Relaxed structures from a DFT study of interstitial H near the interface of HfSiO4 on Si(001)

They can include metastable forms and reference structures, such as a clean host or a free molecule. Learned potentials proposed many of the starting structures, and made any amorphous part.

A periodic cell (H4Hf19O88Si123), relaxed in r2SCAN:
234
Lattice="10.8885 0 0 0 10.8885 0 -1.2979 0.0441 32.6726" pbc="T T T"
O 1.223 3.93 0.039
O 3.609 6.809 0.05
O 9.264 1.423 0.109
Si 0.267 5.215 0.438
Si 4.843 5.766 0.413
Si 5.645 10.238 0.413
Si 8.12 2.492 0.607
Si 7.451 8.64 0.597
Si 10.37 0.345 0.667
Si 2.295 2.872 0.722
Si 2.566 7.92 0.7
Si 6.501 1.226 1.743
Si 9.345 4.17 1.714
Si 6.471 6.863 1.772
Si 3.862 9.522 1.828
Si 3.865 4.136 1.877
Si 9.211 9.559 1.855
Si 1.059 1.405 2.029
Si 1.124 6.718 2.039
Si 5.213 2.674 3.131
Si 7.908 5.479 3.073
Si 10.579 8.164 3.204
Si 2.488 10.875 3.212
Si 7.878 0.012 3.256
Si 10.597 2.836 3.276
Si 5.144 8.142 3.26
Si 2.527 5.416 3.362
Si 6.585 4.073 4.485
Si 3.83 1.373 4.562
Si 9.245 1.408 4.586
Si 9.214 6.806 4.551
Si 1.105 9.511 4.555
Si 6.524 9.52 4.602
Si 1.103 4.091 4.669
Si 3.845 6.814 4.678
Si 5.171 0.011 5.946
Si 10.637 0.017 5.906
Si 7.899 2.751 5.942
Si 5.238 5.416 5.931
Si 10.6 5.477 5.949
Si 2.467 2.698 5.969
Si 2.448 8.18 5.976
Si 7.886 8.156 5.952
Si 1.1 1.341 7.326
Si 6.539 1.378 7.297
Si 3.844 4.08 7.293
Si 9.267 4.093 7.321
Si 1.079 6.819 7.317
Si 6.556 6.784 7.337
Si 3.818 9.543 7.331
Si 9.276 9.536 7.272
Si 2.466 5.446 8.643
Si 7.913 10.891 8.634
Si -0.255 2.724 8.681
Si 5.188 2.731 8.668
Si 7.915 5.431 8.704
Si -0.269 8.185 8.665
Si 5.181 8.163 8.687
Si 2.46 10.889 8.704
Si 3.84 1.382 10.038
Si 9.245 1.358 10.025
Si 1.136 4.085 10.036
Si 3.8 6.797 10.041
Si 9.284 6.809 10.033
Si 1.094 9.514 10.049
Si 6.578 9.533 10.029
Si 6.534 4.073 10.061
Si 5.22 0.029 11.376
Si 7.876 2.688 11.419
Si 2.517 2.752 11.42
Si 5.166 5.448 11.409
Si -0.231 5.454 11.382
Si 7.92 8.146 11.4
Si 2.446 8.151 11.423
Si -0.278 10.885 11.373
Si 1.109 1.361 12.684
Si 9.255 4.098 12.691
Si 3.865 9.546 12.699
Si 6.518 1.349 12.85
Si 1.102 6.78 12.818
Si 6.527 6.803 12.762
Si 9.292 9.5 12.757
Si 3.879 4.093 12.853
Si 2.5 0.02 14.017
Si -0.252 2.738 13.994
Si 7.871 5.392 14.077
Si 5.189 8.222 14.12
Si 7.873 10.776 14.126
Si 2.491 5.451 14.204
Si -0.265 8.155 14.174
Si 5.233 2.755 14.297
Si 9.409 1.197 15.263
Si 1.055 4.057 15.442
Si 9.109 6.838 15.44
Si 1.308 9.455 15.418
Si 3.709 1.383 15.512
Si 3.898 6.844 15.54
Si 6.545 9.478 15.641
Si 6.678 4.095 15.675
O 8.671 1.882 16.549
Si 0.032 0.061 16.57
Si -0.446 5.39 16.63
Si 5.645 5.888 16.714
Si 4.952 10.789 16.805
Si 2.033 2.451 16.86
Si 7.331 7.564 16.891
Si 2.88 8.472 16.882
O 0.908 1.283 17.294
Si 8.233 3.209 17.428
O 9.455 4.353 17.417
O 0.373 6.38 17.639
O 3.976 9.618 17.552
H 10.13 10.26 17.623
O 5.456 0.811 18.066
H 5.251 5.573 18.112
O 2.369 3.021 18.335
O 2.307 8.153 18.395
O 7.598 7.613 18.525
Hf 0.608 7.294 19.327
O 2.769 0.518 19.633
Si 5.795 1.116 19.598
O -0.333 0.571 19.83
O 7.381 0.999 19.818
O 9.843 8.698 19.76
Hf 1.604 2.093 19.948
Hf 9 2.059 19.944
Hf 3.184 9.551 19.906
O 9.839 6.059 20.037
O 5.211 2.525 20.122
O -0.093 3.396 20.162
O 4.304 5.121 20.309
O 1.217 9.22 20.29
O 1.849 6.238 20.37
Hf 8.234 7.429 20.377
Si -0.239 9.949 20.474
O 5.298 10.656 20.5
O 8.389 3.855 20.565
Si 9.816 4.579 20.769
O 4 7.812 20.789
Si 4.317 3.619 20.939
Si 3.36 6.292 20.956
O 2.801 3.14 21.071
O 7.468 9.138 21.338
O 7.055 6.316 21.626
Si 6.324 10.253 21.752
O 1.329 1.081 21.992
O 9.306 1.711 22.043
O -0.623 9.981 22.039
O 3.093 9.857 22.073
O -0.837 4.902 22.342
O 6.896 0.697 22.449
O 4.975 3.838 22.449
O 9.245 7.488 22.414
O 3.339 6.226 22.561
Si 2.622 0.38 22.754
O 5.591 9.305 22.836
O 3.838 1.376 22.961
Si 8.013 1.73 23.07
Hf 3.888 8.06 23.169
Hf -0.194 0.431 23.325
O 7.413 3.19 23.327
Hf 6.524 5.058 23.262
Si 9.619 6.156 23.279
Hf 7.27 7.989 23.259
O 5.619 6.93 23.77
O 1.923 8.003 23.966
O 8.169 5.994 24.051
O 1.829 0.065 24.153
Hf 4.549 2.746 24.186
O 8.842 0.987 24.287
O -0.1 6.258 24.357
O 7.755 9.162 24.693
O 5.801 1.426 24.903
Si 1.273 6.849 24.931
O -0.268 10.029 24.94
O 5.621 4.428 25.126
O 3.884 9.055 25.095
O 2.377 5.699 25.232
O 2.981 3.15 25.316
Hf 1.747 9.463 25.729
Hf 8.845 10.334 25.79
Si 2.493 4.414 26.206
O 0.991 7.724 26.259
Si 5.918 1.13 26.47
Si 4.518 9.243 26.581
O 5.023 10.748 26.815
O 7.423 0.693 26.905
O 9.817 1.176 26.928
O 1.041 4.281 26.939
O 5.658 8.179 27.021
O 5.565 2.498 27.226
Hf 5.695 4.432 27.179
O 1.172 10.611 27.237
O 3.571 4.63 27.428
O 8.975 9.186 27.389
O 3.184 9.152 27.486
O 7.613 4.698 27.71
Si 0.186 0.781 27.813
O 1.13 2.015 28.365
O 5.182 6.153 28.606
Si 5.793 7.662 28.581
Hf 8.384 1.099 28.668
Hf 0.587 4.085 28.784
O 9.554 3.198 28.874
Si 8.466 8.892 28.888
O 3.568 0.846 28.993
Si 8.635 4.594 28.963
O -0.935 5.605 29.038
O 7.379 7.678 28.96
O -0.61 0.325 29.183
Si 2.337 1.689 29.519
O 5.246 3.812 29.511
O 4.906 8.579 29.548
O 7.824 10.264 29.45
O 1.612 5.706 29.634
Hf 3.345 9.786 29.632
Hf 3.676 5.051 29.675
O 7.146 2.076 29.758
O -1.091 8.511 29.802
O 2.421 3.298 29.858
O 1.618 8.76 29.891
O 7.712 4.554 30.306
Si 6.535 3.406 30.41
Hf 0.175 7.013 30.379
O 1.616 0.635 30.536
Hf 0.205 10.093 30.71
O 3.865 10.262 31.532
O 3.988 5.383 31.562
O -0.942 6.09 31.704
O 6.115 3.188 31.946
H 6.577 8.275 31.902
O 0.417 8.418 32.033
O -1.009 10.795 32.028
H 1.688 2.205 32.297

A periodic cell (H9Hf38O176Si246, charge +1), relaxed in HSE06:
469
Lattice="10.8885 10.8885 0 -10.8885 10.8885 0 -1.2979 0.0441 32.6726" pbc="T T T"
O 1.182 3.937 0.096
O 3.59 6.813 0.08
O 1.18 14.827 0.096
O 3.584 17.707 0.087
O -1.646 12.316 0.155
O 9.244 12.319 0.158
Si 4.82 5.77 0.446
Si 4.816 16.665 0.446
Si 0.241 5.23 0.476
Si -5.261 10.255 0.483
Si 5.626 10.255 0.472
Si 0.236 16.119 0.475
Si -2.786 13.391 0.629
Si 8.105 13.394 0.635
Si 2.554 7.926 0.734
Si -3.468 8.664 0.654
Si 7.42 8.663 0.652
Si -0.542 11.236 0.698
Si 10.349 11.244 0.712
Si 2.547 18.814 0.745
Si 2.26 2.885 0.766
Si 2.264 13.78 0.762
Si -1.574 4.19 1.74
Si -1.577 15.077 1.734
Si -4.453 6.882 1.804
Si 6.437 6.88 1.806
Si -4.405 12.14 1.776
Si 6.482 12.14 1.772
Si 3.833 4.152 1.909
Si -7.052 9.531 1.871
Si 3.84 9.53 1.865
Si -1.707 9.583 1.898
Si 9.181 9.583 1.899
Si 3.832 15.046 1.908
Si 1.027 1.423 2.073
Si 1.099 6.736 2.068
Si 1.031 12.306 2.054
Si 1.095 17.619 2.074
Si -3.015 5.499 3.095
Si -3.013 16.384 3.097
Si -0.339 8.184 3.23
Si -8.43 10.888 3.244
Si 2.458 10.889 3.236
Si -5.704 13.58 3.16
Si 5.182 13.582 3.155
Si -0.34 19.071 3.233
Si -0.328 2.86 3.307
Si -5.774 8.155 3.296
Si 5.114 8.156 3.295
Si -3.039 10.928 3.292
Si 7.846 10.928 3.292
Si -0.324 13.743 3.292
Si 2.497 5.434 3.392
Si 2.498 16.322 3.394
Si -4.337 14.983 4.502
Si 6.548 14.986 4.496
Si -1.712 6.83 4.565
Si -4.399 9.544 4.624
Si 1.068 9.535 4.573
Si 6.488 9.545 4.625
Si -7.091 12.282 4.581
Si -1.677 12.328 4.609
Si 3.794 12.284 4.575
Si 9.204 12.328 4.618
Si -1.71 17.715 4.568
Si 1.069 20.42 4.578
Si 1.066 4.117 4.693
Si 3.807 6.836 4.706
Si 1.067 14.999 4.685
Si 3.807 17.723 4.707
Si -0.288 10.932 5.919
Si 10.601 10.929 5.921
Si -5.683 16.325 5.945
Si 5.204 16.323 5.945
Si 2.432 2.719 5.982
Si -0.332 5.507 5.963
Si -3.037 8.179 5.967
Si 2.404 8.212 5.99
Si 7.853 8.179 5.966
Si -5.755 10.922 5.964
Si 5.129 10.928 5.96
Si 2.43 13.607 5.981
Si -3.026 13.67 5.961
Si 7.85 13.677 5.962
Si -0.325 16.388 5.961
Si 2.408 19.094 5.994
Si 1.061 1.366 7.333
Si -1.674 4.134 7.331
Si 3.807 4.105 7.296
Si -4.375 6.81 7.342
Si 1.028 6.858 7.32
Si -7.114 9.571 7.342
Si -1.653 9.566 7.278
Si 3.767 9.581 7.337
Si 9.237 9.563 7.28
Si -4.387 12.292 7.301
Si 1.058 12.258 7.333
Si 6.484 12.306 7.303
Si -1.664 15.017 7.332
Si 3.804 14.994 7.297
Si -4.372 17.701 7.341
Si 1.036 17.734 7.323
Si 2.421 5.483 8.623
Si -3.022 10.914 8.638
Si 7.869 10.936 8.618
Si 2.427 16.363 8.64
Si -0.305 2.756 8.668
Si -3.024 5.47 8.723
Si -5.752 8.185 8.687
Si -0.316 8.223 8.674
Si 5.135 8.198 8.673
Si -8.472 10.914 8.715
Si 2.409 10.922 8.717
Si -5.734 13.646 8.666
Si -0.302 13.64 8.682
Si 5.13 13.649 8.685
Si -3.012 16.36 8.716
Si -0.308 19.1 8.671
Si -1.689 1.394 10.01
Si 1.081 4.128 9.995
Si -7.135 6.827 10.038
Si 3.746 6.839 10.013
Si -1.66 6.865 10.041
Si -4.363 9.555 10.024
Si 6.52 9.591 9.99
Si -7.081 12.297 10.027
Si -1.693 12.273 10.019
Si 1.087 15.01 10.016
Si -1.653 17.747 10.044
Si -4.41 4.105 10.066
Si -9.841 9.538 10.054
Si 1.04 9.553 10.058
Si 3.767 12.311 10.053
Si -4.396 14.995 10.053
Si -0.275 5.496 11.349
Si -3.056 2.719 11.407
Si -5.786 5.473 11.412
Si -8.484 8.177 11.426
Si -3.029 8.194 11.422
Si 2.401 8.185 11.412
Si -11.216 10.924 11.358
Si -5.72 10.927 11.373
Si -0.346 10.915 11.384
Si 5.165 10.951 11.358
Si -3.06 13.6 11.409
Si -8.422 13.688 11.356
Si 2.421 13.677 11.431
Si -5.771 16.387 11.37
Si -0.265 16.376 11.367
Si -3.017 19.138 11.368
Si -1.659 4.132 12.649
Si -9.798 12.292 12.616
Si -7.074 9.566 12.709
Si 3.808 9.59 12.68
Si 1 12.299 12.707
Si -1.664 15.01 12.653
Si -4.434 17.807 12.674
Si -4.42 6.826 12.757
Si 1.049 6.814 12.79
Si -1.674 9.564 12.791
Si -4.414 12.247 12.829
Si 6.464 12.265 12.823
Si -7.088 15.035 12.779
Si 3.781 15.021 12.843
Si 1.049 17.702 12.816
Si -1.676 20.483 12.767
Si -0.249 2.775 13.913
Si -3.033 16.422 13.905
Si -3.05 5.411 14.039
Si -8.441 10.968 13.987
Si 2.428 10.952 13.983
Si -5.758 8.224 14.125
Si -0.338 8.17 14.144
Si 5.146 8.289 14.104
Si -0.378 13.646 14.061
Si -0.325 19.112 14.124
Si 2.447 5.493 14.169
Si -3.084 10.835 14.208
Si 7.828 10.89 14.182
Si -5.776 13.65 14.178
Si 5.141 13.654 14.231
Si 2.406 16.36 14.23
Si -1.598 1.462 15.269
Si 1.201 9.512 15.346
Si -4.347 15.138 15.325
Si 1.049 4.057 15.387
Si -1.815 6.834 15.429
Si -9.74 9.598 15.362
Si -1.624 12.177 15.441
Si -1.824 17.781 15.367
Si -7.063 6.865 15.547
Si 3.835 6.906 15.491
Si -7.221 12.31 15.502
Si 3.662 12.283 15.483
Si 0.967 14.943 15.477
Si -4.289 4.078 15.573
Si -4.401 9.459 15.655
Si 6.509 9.515 15.652
Si -0.505 5.308 16.561
Si -0.037 10.973 16.593
Si -11.03 11.106 16.562
Si -0.572 16.292 16.598
Si -5.289 16.825 16.622
Si -5.277 5.881 16.704
Si -2.529 2.968 16.801
Si 2.755 8.522 16.807
Si -8.15 8.569 16.783
Si -5.988 10.798 16.785
Si 4.892 10.8 16.807
O -2.34 12.879 16.789
Si -3.572 7.545 16.9
Si 2.002 13.323 16.857
Si -8.892 13.364 16.87
Si -3.574 18.465 16.86
Si -2.967 14.378 17.03
O -1.529 4.211 17.222
O 0.922 12.127 17.332
O -10.021 12.206 17.286
O -1.687 15.347 17.377
O 3.848 9.65 17.526
O -7.026 9.658 17.465
O 0.28 17.222 17.61
H -0.896 21.251 17.6
O 0.303 6.179 17.669
H -0.766 10.233 17.655
H -5.642 16.333 17.978
O -2.66 2.069 18.123
H -5.657 5.512 18.088
O -5.465 11.667 18.064
O 5.383 11.693 18.097
O 2.098 8.19 18.269
O -8.811 8.302 18.258
O 2.4 13.843 18.341
O -8.549 13.902 18.345
H -3.761 14.287 18.269
O -3.244 7.563 18.517
O -3.252 18.426 18.473
Hf 0.616 7.13 19.304
Hf 0.634 18.118 19.292
O -8.091 11.382 19.616
O 3.218 11.538 19.641
Si 4.862 11.88 19.607
Si -5.049 11.967 19.577
O -3.435 11.937 19.651
O -0.941 8.562 19.8
Hf -7.753 9.5 19.832
O -0.233 11.321 19.842
O -0.986 19.472 19.762
Hf 3.261 9.388 19.86
O -11.188 11.313 19.866
Hf -2.006 1.739 19.974
O -1.076 5.89 20.034
Hf -9.285 12.93 19.968
Hf 1.687 12.992 19.996
O -0.974 16.837 20.004
O 4.183 7.7 20.06
O -6.693 7.784 20.129
Hf -1.747 12.745 20.078
O -0.13 3.227 20.175
O -5.621 13.347 20.171
O 5.153 13.335 20.218
O -0.004 14.164 20.155
O -6.483 15.907 20.243
O 4.439 15.96 20.25
O 2.026 17.101 20.17
O 1.995 6.211 20.287
O 1.336 9.184 20.338
O 7.52 11.304 20.325
O -2.391 14.6 20.345
Hf -2.618 18.209 20.334
Hf -2.628 7.301 20.379
O -9.637 9.096 20.406
O -2.564 3.642 20.491
Si -0.145 9.815 20.513
O 5.242 10.516 20.464
O -5.466 10.624 20.486
Si -0.215 20.715 20.533
Si -1.158 4.372 20.736
Si 3.561 6.329 20.713
Si -1.022 15.37 20.701
Si 3.562 17.282 20.673
Si -6.538 14.448 20.952
Si 4.347 14.536 20.996
O -8.054 13.978 21.07
O 2.803 14.092 21.095
O -3.352 9.05 21.332
O 7.628 8.989 21.268
Si 6.659 10.366 21.448
O -3.793 17.117 21.638
O -3.804 6.25 21.669
Si -4.489 10.167 21.732
O 1.433 11.832 21.911
O 3.212 9.747 22.047
O -9.501 11.86 21.995
O -1.54 12.519 22.035
O -1.536 1.639 22.134
O -7.683 9.746 22.068
O -0.567 9.905 22.061
O -0.61 20.778 22.094
O -0.927 4.747 22.312
O -7.345 6.509 22.276
O 3.661 6.568 22.288
O -0.841 15.636 22.284
O -1.59 7.385 22.369
O -3.888 11.496 22.416
O -1.563 18.239 22.356
O -5.915 14.714 22.475
O 4.972 14.75 22.504
O 5.771 9.232 22.604
Si -8.212 11.155 22.748
Si 2.716 11.159 22.72
O 6.937 11.441 22.68
O -5.22 9.233 22.83
O 3.864 12.229 22.931
O -7.019 12.178 22.993
Si 8.052 12.53 23.147
Si -2.843 12.555 23.096
Si -1.209 6.05 23.226
Si -1.209 16.918 23.231
Hf -3.505 18.889 23.19
Hf -4.306 4.984 23.349
Hf -3.531 7.906 23.267
Hf -6.898 8.089 23.335
Hf 4.166 8.178 23.321
Hf -11.048 11.264 23.339
O -3.439 14.016 23.278
Hf -4.322 15.936 23.302
O -3.505 3.087 23.407
Hf -0.102 11.222 23.356
O -5.181 6.888 23.867
O 5.772 6.952 23.878
O 2.126 7.968 24.042
O -2.624 16.759 24.036
O 2.006 18.828 24.012
O -2.628 5.941 24.067
O -9.01 10.828 24.138
O 1.893 10.857 24.104
O 0.056 6.203 24.185
Hf -6.317 13.581 24.186
Hf 4.587 13.556 24.219
O -1.954 11.835 24.276
O 0.012 17.026 24.254
O 8.926 11.861 24.379
O -3.03 9.128 24.657
O 7.874 9.108 24.674
Si 1.369 6.799 24.89
O -5.028 12.289 24.907
Si 1.318 17.665 24.924
O -0.207 9.989 24.954
O 5.666 12.176 25.042
O -0.225 20.89 24.993
O -5.24 15.269 25.134
O -5.235 4.355 25.169
O 2.442 5.625 25.206
O -6.984 9.049 25.204
O 4.015 9.186 25.176
O 2.446 16.532 25.216
O -7.863 13.982 25.343
O 3.02 13.992 25.331
Hf -9.167 9.41 25.765
Hf 1.808 9.393 25.76
Hf -1.998 10.279 25.818
Hf 8.869 10.301 25.823
Si 2.538 4.365 26.218
O 0.998 7.653 26.211
Si 2.539 15.26 26.217
O 0.985 18.527 26.245
Si -4.925 11.998 26.476
Si 5.918 11.973 26.602
Si -6.373 9.272 26.692
Si 4.556 9.253 26.707
O -5.892 10.791 26.85
O -3.437 11.503 26.902
O 7.452 11.557 26.933
O -1.053 12.027 26.936
O 1.084 15.147 26.938
O -1.053 1.151 26.983
O 1.09 4.253 26.952
O 5.665 8.143 27.088
O -5.207 8.237 27.114
O 5.078 10.713 27.107
Hf -5.163 4.412 27.241
O 1.207 10.627 27.195
O -5.217 13.373 27.235
Hf -5.163 15.306 27.199
O -9.71 10.582 27.265
O 5.633 13.373 27.314
O -1.895 9.122 27.402
O -7.276 15.491 27.437
O 3.603 15.486 27.445
O -1.911 20.049 27.436
O 3.169 9.097 27.511
O -7.702 9.14 27.58
O -3.253 15.604 27.73
O -3.248 4.708 27.752
Si 0.215 11.649 27.817
Si -10.682 11.642 27.856
O -9.741 12.878 28.401
O 1.128 12.891 28.395
O -5.714 6.161 28.629
Si 5.803 7.636 28.648
Si -5.092 7.665 28.652
Hf -2.48 11.97 28.67
Hf 8.41 11.977 28.699
O -5.695 17.019 28.661
Hf 0.613 4.073 28.796
Hf 0.6 14.975 28.781
O -1.308 3.195 28.896
Si -2.403 8.863 28.91
O -1.32 14.079 28.862
Si -2.414 19.773 28.935
Si -2.225 4.585 29
O -3.505 7.668 29.02
Si -2.236 15.471 28.98
O -3.507 18.566 29.032
O -0.904 5.59 29.075
O -7.317 11.712 29.068
O 3.53 11.723 29.074
O -0.917 16.474 29.07
O -11.481 11.197 29.225
O -0.587 11.176 29.174
O -3.03 10.248 29.446
O 7.845 10.261 29.491
O -5.62 14.677 29.523
O 5.275 14.724 29.542
O -5.982 8.558 29.635
O 4.898 8.555 29.594
Si -8.551 12.558 29.57
Si 2.304 12.575 29.582
O 1.618 16.591 29.645
Hf 3.694 5.023 29.716
O 1.631 5.692 29.657
Hf -7.544 9.772 29.72
Hf 3.357 9.78 29.706
Hf 3.677 15.934 29.712
O -1.074 8.492 29.826
O -3.711 12.941 29.772
O 7.173 12.968 29.786
O -1.084 19.39 29.847
O 1.621 8.784 29.936
O -8.461 14.171 29.886
O 2.41 14.188 29.881
O -9.276 8.756 29.963
O -3.146 4.544 30.34
O -3.157 15.412 30.319
Si -4.328 3.404 30.436
Hf 0.19 7.001 30.42
Si -4.332 14.265 30.42
Hf 0.181 17.898 30.424
O -9.278 11.518 30.591
O 1.568 11.558 30.613
Hf -10.696 10.09 30.771
Hf 0.188 10.095 30.753
O 3.973 5.372 31.603
O -7.034 10.267 31.605
O 3.849 10.264 31.59
O 3.96 16.274 31.598
O -0.937 6.098 31.741
O -0.948 16.985 31.74
O -4.77 14.061 31.95
H -4.344 8.313 31.956
H 6.545 8.31 31.955
O 6.118 14.08 31.964
O 0.414 8.425 32.063
O -11.91 10.802 32.084
O -1.047 10.787 32.057
O 0.395 19.309 32.082
H -9.246 13.11 32.334
H 1.658 13.128 32.331
